{"compound": "MoV2", "space_group": "Fd-3m, #227", "method": "MACE-MPA-0 (machine-learned potential)", "bulk modulus B [GPa]": 211}
{"compound": "AsBGaSb", "space_group": "R3m, #160", "system": "under biaxial strain of +0.8% in the (0001) plane", "method": "DFT-PBEsol", "bulk modulus B [GPa]": 78}